DFT-PBE gives CuPt-type InGaAs2 (+1.5% biaxial strain in the (0001) plane) an E_strained − E_unstrained of 4.265 meV atom⁻¹ and an avg. in-plane stress (+ = tension) of 1.632 GPa.
PET-OMat-S (machine-learned potential) predicts that Ta3Nb5N8 (P3m1) (+1.5% biaxial strain in the (0001) plane) has an E_strained − E_unstrained of 10.88 meV atom⁻¹ and an avg. in-plane stress (+ = tension) of 10.19 GPa.
DFT-PBEsol predicts that a freestanding sheet of HfZrSn2Se8 (-1.2% uniaxial strain in its plane, at right angles to a shortest lattice vector) has an E_strained − E_unstrained of 1.003 meV atom⁻¹ and a uniaxial stress as force per unit width (positive for tension) of -0.640 N/m.
DFT-PBEsol predicts that CuGaW2O8 (P2) (+0.75% biaxial strain in the (100) plane) has an E_strained − E_unstrained of 0.898 meV atom⁻¹ and an avg. in-plane stress (+ = tension) of 2.069 GPa.
SevenNet-l3i5 (machine-learned potential) gives In2PSb (R3m) (+2.4% uniaxial strain along [1-100], other dimensions held) an E_strained − E_unstrained of 3.819 meV atom⁻¹ and a uniaxial normal stress (compression negative) of 1.597 GPa.
GFN1-xTB (tight binding) predicts that Si5C4Ge (Cm) (+4.5% shear strain between [100] and [010]) has an E_strained − E_unstrained of 6.165 meV atom⁻¹ and a shear component of the stress tensor of 3.292 GPa.
GFN1-xTB (tight binding) predicts that Cu (+3% biaxial strain in the (110) plane, other dimensions held) has an E_strained − E_unstrained of 11.07 meV atom⁻¹ and an avg. in-plane stress (+ = tension) of 3.931 GPa.
DFT-PBEsol predicts that beta-Ga2O3 (+1.5% uniaxial strain along [100]) has an E_strained − E_unstrained of 0.948 meV atom⁻¹ and a uniaxial normal stress (compression negative) of 2.118 GPa.
PET-MAD-S 1.6 (machine-learned potential) gives InNaO (P4/mmm) (+2.25% biaxial strain in the (110) plane, other dimensions held) an E_strained − E_unstrained of 9.076 meV atom⁻¹ and an avg. in-plane stress (+ = tension) of 3.709 GPa.
PET-OMat-S (machine-learned potential) predicts that Co2Ni3Si10 (I4/mmm) (-1.5% biaxial strain in the (001) plane) has an E_strained − E_unstrained of 2.907 meV atom⁻¹ and an avg. in-plane stress (+ = tension) of -2.438 GPa.
MACE-MPA-0+D3(BJ) (machine-learned potential) gives Mg2STe (P3m1) (+1% biaxial strain in the (11-20) plane) an E_strained − E_unstrained of 0.981 meV atom⁻¹ and an avg. in-plane stress (+ = tension) of 0.582 GPa.
PET-OMat-S (machine-learned potential) predicts that Pt2PdNiGe4 (Pm) (-3% uniaxial strain along [001]) has an E_strained − E_unstrained of 4.568 meV atom⁻¹ and a uniaxial normal stress (compression negative) of -3.017 GPa.